Computed values

wurtzite AlN alloyed with Sc at 8.33% of the cation sites, (0001) film at -2% biaxial strain, one quasi-random Al44Sc4N48 cell, lowest unconstrained path found for polarization reversal in 48 formula units by r2SCAN+rVV10 -> V_TS per cation 21.23 Å³, c/a at the transition state 1.680, calculated E_gap (at the transition state) 4.33 eV
wurtzite ZnO with a Mg cation site fraction of 25% and every dopant column along c fully occupied, stress-free, Zn36Mg12O48 cell, lowest unconstrained path found for polarization reversal in 48 formula units by r2SCAN+rVV10 -> V_TS per cation 23.88 Å³, c/a at the transition state 1.590, calculated E_gap (at the transition state) 1.80 eV
Mg-doped tetragonal (P42/nmc) Hf₀.₅Zr₀.₅O₂ with Mg on 3.12% of cation sites and compensating vacancies on 1.56% of O sites, clamped to the polar phase's (111) plane at +1% biaxial strain, in its own lowest orientation, one quasi-random Zr16Hf15MgO63 cell by r2SCAN+rVV10 (remark: the tetragonal cell is distorted, and is tetragonal only on average) -> volume/cation 33.43 Å³, average in-plane normal stress, (σ_1 + σ_2)/2, tension positive 0.7 GPa
zinc blende Ga0.75Sc0.25N with B on 4.17% of the cation sites, stress-free, one quasi-random Ga34Sc12B2N48 cell by r2SCAN+rVV10 -> volume/cation 23.49 Å³
polar orthorhombic (Pca21) Hf0.5Zr0.5O2 with La on 6.25% of the cation sites and compensating vacancies on 1.56% of the O sites, (001) film at +1% biaxial strain, one quasi-random Hf15Zr15La2O63 cell by r2SCAN+rVV10 -> volume/cation 34.64 Å³, average anion off-centring along the polar direction, relative to the fluorite sites 0.266 Å, average in-plane normal stress, (σ_1 + σ_2)/2, tension positive 4.1 GPa
HfO₂ with the monoclinic P21/c structure, Ca acceptors on 3.12% of the cation sublattice, O-site vacancies (1.56%) providing charge compensation, clamped to the polar phase's (001) plane at +2% biaxial strain, in its own lowest orientation, one quasi-random Hf31CaO63 cell by r2SCAN+rVV10 -> volume/cation 34.55 Å³, average in-plane normal stress, (σ_1 + σ_2)/2, tension positive -0.3 GPa
La,F-codoped polar orthorhombic Hf₀.₅Zr₀.₅O₂ (Pca2₁) with La on 6.25% of cation sites and F on 3.12% of anion sites, stress-free, one quasi-random Hf15Zr15La2O62F2 cell, lowest unconstrained path found for polarization reversal in 32 formula units by r2SCAN+rVV10 (remark: the saddle is unconfirmed) -> V_TS per cation 34.38 Å³, calculated E_gap (at the transition state) 4.68 eV
HfO₂:Ti (Pca2₁, Ti on 9.38% of cation sites), stress-free, one quasi-random Hf29Ti3O64 cell, uniform polarization reversal through the tetragonal structure by r2SCAN+rVV10 (remark: the tetragonal structure is distorted) -> V_TS per cation 33.07 Å³, calculated E_gap (at the transition state) 3.61 eV
polar orthorhombic (Pca21) HfO₂ with Al on 6.25% of the cation sites and compensating vacancies on 1.56% of the O sites, (001) film at +1% biaxial strain, one quasi-random Hf30Al2O63 cell by r2SCAN+rVV10 -> volume/cation 33.32 Å³, average anion off-centring along the polar direction, relative to the fluorite sites 0.229 Å, average in-plane normal stress, (σ_1 + σ_2)/2, tension positive 4.2 GPa
Lu-doped rocksalt Al₀.₇₅Sc₀.₂₅N with 12.5% of the cation sites substituted, stress-free, one quasi-random Al30Sc12Lu6N48 cell by r2SCAN+rVV10 -> volume/cation 19.54 Å³
(Lu, Ta)-codoped t-HfO₂ (P42/nmc) with dopants on 12.5% and 12.5% of cation sites, respectively, stress-free, one quasi-random Hf24Lu4Ta4O64 cell by r2SCAN+rVV10 -> volume/cation 33.22 Å³
(La, Nb)-codoped t-ZrO₂ (P42/nmc) with dopants on 6.25% and 6.25% of cation sites, respectively, stress-free, one quasi-random Zr28La2Nb2O64 cell by r2SCAN+rVV10 -> volume/cation 34.25 Å³
Al₀.₇₅Sc₀.₂₅N in the wurtzite structure with 2.08% C and 2.08% O anion substitution, stress-free, one quasi-random Al36Sc12CN46O cell by r2SCAN+rVV10 -> volume/cation 22.44 Å³, axial ratio c/a 1.540, average internal cell parameter u, in units of c 0.3940
t-HfO₂ (P42/nmc) with 3.12% N on the anion sites and 1.56% compensating O vacancies (per O site), clamped to the polar phase's (111) plane at 0% biaxial strain, in its own lowest orientation, Hf32O61N2 cell by r2SCAN+rVV10 (remark: the tetragonal cell is distorted, and is tetragonal only on average) -> volume/cation 33.22 Å³, average in-plane normal stress, (σ_1 + σ_2)/2, tension positive 1.9 GPa
layered hexagonal (held flat) AlN with Zn on 2.08% of the cation sites and O on 2.08% of the anion sites, stress-free, one quasi-random Al47ZnN47O cell by r2SCAN+rVV10 -> volume/cation 19.44 Å³, axial ratio c/a 1.258
zb-AlN:Mg,Ta with Mg on 8.33% and Ta on 4.17% of cation sites, stress-free, one quasi-random Al42Mg4Ta2N48 cell by r2SCAN+rVV10 -> volume/cation 21.48 Å³
antipolar orthorhombic (Pbca) Hf0.5Zr0.5O2 with Te on 6.25% of the cation sites, stress-free, one quasi-random Hf15Zr15Te2O64 cell by r2SCAN+rVV10 -> volume/cation 33.62 Å³
Lu-doped rocksalt AlN with 8.33% of the cation sites substituted, stress-free, one quasi-random Al44Lu4N48 cell by r2SCAN+rVV10 -> volume/cation 17.40 Å³
layered hexagonal (held flat) Al0.67Sc0.33N with Ti on 18.8% of the cation sites and compensating vacancies on 6.25% of the cation sites, stress-free, one quasi-random Al20Sc16Ti9N48 cell by r2SCAN+rVV10 -> volume/cation 22.49 Å³, axial ratio c/a 1.243
wurtzite GaN alloyed with Yb at 16.7% of the cation sites, stress-free, one quasi-random Ga40Yb8N48 cell by r2SCAN+rVV10 -> volume/cation 24.24 Å³, axial ratio c/a 1.599, average internal cell parameter u, in units of c 0.3816
wurtzite AlN alloyed with B at 4.17% of the cation sites, (0001) film at -1% biaxial strain, one quasi-random Al46B2N48 cell, uniform polarization reversal through the layered hexagonal structure by r2SCAN+rVV10 -> V_TS per cation 18.37 Å³, c/a at the transition state 1.493, calculated E_gap (at the transition state) 4.23 eV
Y,Ga-codoped polar orthorhombic (Pca2_1) Hf₀.₅Zr₀.₅O₂ with Y on 6.25% and Ga on 6.25% of the cation sites and compensating vacancies on 3.12% of the O sites, stress-free, one quasi-random Hf14Zr14Y2Ga2O62 cell, uniform polarization reversal through the tetragonal structure by r2SCAN+rVV10 (remark: the tetragonal structure is distorted) -> V_TS per cation 33.90 Å³, calculated E_gap (at the transition state) 3.86 eV
Y-doped orthorhombic Pbcn HfO₂ with 6.25% of cation sites doped and charge-compensating O vacancies on 1.56% of O sites, stress-free, one quasi-random Hf30Y2O63 cell by r2SCAN+rVV10 -> volume/cation 36.42 Å³
wurtzite Al₀.₆₇Sc₀.₃₃N alloyed with Ga at 8.33% of the cation sites, (0001) film at +1% biaxial strain, one quasi-random Al28Sc16Ga4N48 cell, lowest unconstrained path found for polarization reversal in 48 formula units by r2SCAN+rVV10 -> V_TS per cation 23.37 Å³, c/a at the transition state 1.504, calculated E_gap (at the transition state) 3.14 eV
antipolar o-ZrO₂ (Pbca) with 18.8% Gd cation substitution compensated by 4.69% vacancies on the O sublattice, stress-free, one quasi-random Zr26Gd6O61 cell by r2SCAN+rVV10 (remark: the antipolar phase is strongly distorted; a more distorted form of the stress-free antipolar phase is lower) -> volume/cation 34.81 Å³
cubic zinc-blende GaN with 45.8% of the cations substituted by Sc, stress-free, one quasi-random Ga26Sc22N48 cell by r2SCAN+rVV10 -> volume/cation 25.32 Å³
Gd,Ti-codoped polar orthorhombic (Pca2_1) Hf₀.₅Zr₀.₅O₂ with Gd on 12.5% and Ti on 6.25% of the cation sites and compensating vacancies on 3.12% of the O sites, stress-free, one quasi-random Hf13Zr13Gd4Ti2O62 cell by r2SCAN+rVV10 (remark: the polar phase is strongly distorted) -> volume/cation 33.99 Å³, average anion off-centring along the polar direction, relative to the fluorite sites 0.215 Å
wurtzite Al0.75Sc0.25N with Hf on 12.5% of the cation sites and compensating vacancies on 4.17% of the cation sites, stress-free, one quasi-random Al28Sc12Hf6N48 cell, uniform polarization reversal through the layered hexagonal structure by r2SCAN+rVV10 -> V_TS per cation 22.59 Å³, c/a at the transition state 1.292, calculated E_gap (at the transition state) 2.31 eV
polar orthorhombic (Pca21) ZrO₂ with Gd on 6.25% of the cation sites and compensating vacancies on 1.56% of the O sites, clamped to the polar phase's (001) plane at +1% biaxial strain, in its own lowest orientation, one quasi-random Zr30Gd2O63 cell by r2SCAN+rVV10 -> volume/cation 34.67 Å³, average in-plane normal stress, (σ_1 + σ_2)/2, tension positive 2.2 GPa
Sr-doped tetragonal (P42/nmc) Hf₀.₅Zr₀.₅O₂ with Sr on 3.12% of cation sites and compensating vacancies on 1.56% of O sites, clamped to the polar phase's (111) plane at -3% biaxial strain, in its own lowest orientation, one quasi-random Zr16Hf15SrO63 cell by r2SCAN+rVV10 (remark: the tetragonal cell is distorted, and is tetragonal only on average) -> volume/cation 34.07 Å³, average in-plane normal stress, (σ_1 + σ_2)/2, tension positive -1.7 GPa
zb-AlN:Zn,V with Zn on 33.3% and V on 16.7% of cation sites, stress-free, one quasi-random Al24Zn16V8N48 cell by r2SCAN+rVV10 -> volume/cation 21.96 Å³
wurtzite Al₀.₆₇Sc₀.₃₃N with charge-compensating vacancies on 2.08% of cation sites and 2.08% of N sites, stress-free, one quasi-random Al31Sc16N47 cell, lowest unconstrained path found for polarization reversal in 48 formula units by r2SCAN+rVV10 -> V_TS per cation 23.32 Å³, c/a at the transition state 1.512, calculated E_gap (at the transition state) 1.80 eV